LiBaIr (P-6m2, #187) by r2SCAN meta-GGA => shear modulus μ 17 GPa, E-modulus 44 GPa
LiSi₂C₂ (R-3m, #166) by r2SCAN meta-GGA => shear modulus μ 118 GPa, E-modulus 253 GPa
InAlN₂ (Pna2₁, #33) by r2SCAN meta-GGA => shear modulus μ 90 GPa, E-modulus 230 GPa
Na₂NiHfO₄ (P2/m, #10) by r2SCAN+U => shear modulus μ 73 GPa, E-modulus 181 GPa